Simulation summary

CrPd₄(110) slab in I4/m, no. 87, 12.9-Å-thick slab by r²SCAN (remark: not the ground state) → net magnetization 0.68 μB per atom
LaCo₂SiP(100) slab in I4mm, no. 107, 7.9-Å-thick slab by LDA → net magnetization 0.00 μB per atom
Ba₂UCuO₆(100) slab in I4/m, no. 87, 11.4-Å-thick slab by HISS → net magnetization 0.07 μB per atom
Co₂Pt(110) slab in I4/mmm, no. 139, 3.7-Å-thick slab by r²SCAN → net magnetization 1.49 μB per atom
TiCr₂Te₂S₄ in Cm, no. 8 by HSE06 → net magnetization 0.56 μB per atom
FePt2, (10-10) film, about 15 Å thick by PBEsol → net magnetization 1.30 μB per atom
Hf₂TiCrN₄ in I4̄m2, no. 119 by PBEsol → net magnetization 0.29 μB per atom
BaAgCrTe₃(001) slab in P2₁/m, no. 11, 9.5-Å-thick slab by r²SCAN → net magnetization 0.50 μB per atom
Rb₂K₂BeAs₂, film, in (112̄0) orientation,, ~8 Å thick, indexed on the ordered crystal's axes, outermost Be replaced by Fe by SOGGA → net magnetization 0.38 μB per atom
Ga₂MnWO₈(010) slab in Cmmm, no. 65, 10.0-Å-thick slab by r2SCAN+rVV10 → net magnetization 0.25 μB per atom
Y₃MnAl₃Si₂ in P6̄2m, no. 189 by PBEsol (remark: not the ground state) → net magnetization 0.20 μB per atom
IrCoCuAl, film, in (110) orientation,, roughly 8 Å in thickness, outermost Al sites occupied by Ru by r²SCAN (remark: doubtful: the cell isn't fully relaxed) → net magnetization 0.72 μB per atom